At the DFT (PBEsol) level, Cd2Zn4TeSSe4 (P1) shows a mean electron mass of 0.08 electron masses. At the TASK level, K₂ScInO₄ (P2/m, monoclinic) shows a mean electron mass of 0.50 electron masses. At the TASK level, FrAlO₂ (Fd3̄m, cubic) shows a mean electron mass of 0.30 electron masses. At the DFT-LDA level, SrInGaSe₄ (I222, orthorhombic) (remark: doubtful) shows a mean electron mass of 0.19 electron masses. At the EV93 level, NaIn₂Br₃ (Immm, orthorhombic) shows a mean electron mass of 0.50 electron masses. At the TASK level, Ba3SrBr4I4 (I4mm) shows a mean electron mass of 0.52 electron masses. At the HSE06 hybrid DFT level, copper(II) niobate (P1̄, triclinic) (remark: not the ground state; doubtful) shows a mean electron mass of 2.42 electron masses. According to TASK, Rb2Sb2STeSe2 (P1) has a mean electron mass of 0.52 electron masses. At the r2SCAN meta-GGA level, NaAlAsH (P6₃mc, hexagonal) shows a mean electron mass of 0.34 electron masses. According to DFT-LDA, CaAl₂Se₄ (I4̄, tetragonal) has a mean electron mass of 0.22 electron masses. At the r2SCAN meta-GGA level, SrCaCdS3 (C2/c) shows a mean electron mass of 0.30 electron masses. At the TASK level, SnZn₄Se₅ (I4̄m2, tetragonal) shows a mean electron mass of 0.66 electron masses. According to rev-vdW-DF2, WMoTeSe3 (Pm) has a mean electron mass of 0.64 electron masses. At the PBEsol+D3(BJ) level, MgHgO₂ (R3̄m, rhombohedral) shows a mean electron mass of 0.43 electron masses. According to DFT-LDA, NaLi₂Sb (Amm2, orthorhombic) has a mean electron mass of 0.15 electron masses. According to r2SCAN meta-GGA, K₃Y₂LuTe₆ (C2/m, monoclinic) (remark: doubtful) has a mean electron mass of 0.50 electron masses. According to TPSS, ScInY₂N₄ (C2/m, monoclinic) has a mean electron mass of 0.37 electron masses. According to DFT (PBEsol), Mg₂CdZnSe₄ (I4̄2m, tetragonal) has a mean electron mass of 0.13 electron masses. According to r2SCAN meta-GGA, CsNaLi4AsP (Pmm2) has a mean electron mass of 0.30 electron masses. At the mBEEF level, Cs₂Sn₂Cl₅I (Amm2, orthorhombic) shows a mean electron mass of 0.24 electron masses. According to DFT (PBEsol), Ca₃In₂O₆ (I4/mmm, tetragonal) has a mean electron mass of 0.30 electron masses. According to r2SCAN+D4, Al₂SSe₂ (I4₁md, tetragonal) has a mean electron mass of 0.40 electron masses. According to r2SCAN+rVV10, Mo₃WO₁₂ (P4, tetragonal) (remark: doubtful) has a mean electron mass of 0.25 electron masses. According to DFT (PBEsol), Li₂AcBS₄ (I4̄2m, tetragonal) has a mean electron mass of 0.45 electron masses. According to DFT (PBEsol), Cs2NaLiS2 (P-4m2) has a mean electron mass of 0.69 electron masses. According to r2SCAN meta-GGA, BaSr₃C₈ (C2, monoclinic) has a mean electron mass of 0.54 electron masses. At the DFT (PBEsol) level, Mg2Hg4Se3S3 (P1) shows a mean electron mass of 0.06 electron masses. At the r2SCAN meta-GGA level, CaBeSe₂ (Cm, monoclinic) (remark: doubtful) shows a mean electron mass of 0.68 electron masses. At the r2SCAN meta-GGA level, CsZnSb (P6̄m2, hexagonal) shows a mean electron mass of 0.07 electron masses. At the HSE06 hybrid DFT level, Hg2SnSiP4 (I-4) shows a mean electron mass of 0.08 electron masses. At the r2SCAN meta-GGA level, Cd2Be5Te7 (R3m) shows a mean electron mass of 0.40 electron masses. According to r2SCAN+rVV10, NaCaCdInBr₆ (R3, rhombohedral) has a mean electron mass of 0.65 electron masses.